Simulation summary

With PET-MAD-S 1.6 (machine-learned potential), we obtain for InIr2Zr(100) surface in I4/mmm, tetragonal (slab thickness = 4.3 Å) a surface energy γ of 1.87 J/m2.
With r2SCAN+D3(BJ), we obtain for Sn3CuAu2(11-20) surface in P6322, hexagonal (slab thickness = 7.4 Å) a surface energy γ of 0.96 J/m2.
Calculations on RhRuMgSi(110) surface in F-43m, cubic (slab thickness = 8.4 Å) with r2SCAN+SOC (remark: doubtful: it includes the strain energy of another functional's geometry) yield a surface energy γ of 1.93 J/m2.
With r2SCAN, we obtain for the (010) surface of CaPtSi in Pnma (6.5 Å film) a surface energy γ of 1.10 J/m2.
Calculations on the (001) surface of LaRhBN in P4/nmm (22.4 Å film) with HSE06 (remark: doubtful: it includes the strain energy of another functional's geometry) yield a surface energy γ of 0.98 J/m2.
With HSE06, we obtain for Bi4CuAu5(110) surface in I4, tetragonal (slab thickness = 12.1 Å) (remark: doubtful: it includes the strain energy of another functional's geometry) a surface energy γ of 0.42 J/m2.
With PBEsol, we obtain for BiPd4Pt(100) surface in C2/m, monoclinic (slab thickness = 9.3 Å) a surface energy γ of 1.19 J/m2.
With r2SCAN, we obtain for Zn2Sr(10-10) surface in P63/mmc, hexagonal (slab thickness = 10.0 Å) a surface energy γ of 0.57 J/m2.
With PBEsol, we obtain for Ru2LaP2(101) surface in I4/mmm, tetragonal (slab thickness = 3.8 Å) a surface energy γ of 1.81 J/m2.
Calculations on NbAgRb2Se4(100) surface in Fddd, orthorhombic (slab thickness = 6.0 Å) with SCAN+rVV10 (remark: doubtful: it includes the strain energy of another functional's geometry) yield a surface energy γ of 0.94 J/m2.
With HSE12s, we obtain for VTi4Ge3(101) surface in I4/mcm, tetragonal (slab thickness = 8.8 Å) (remark: doubtful: it includes the strain energy of another functional's geometry) a surface energy γ of 2.09 J/m2.
Calculations on Hf5C4N(001) surface in I4/m, tetragonal (slab thickness = 6.9 Å) with HSE06 (remark: doubtful: it includes the strain energy of another functional's geometry) yield a surface energy γ of 1.85 J/m2.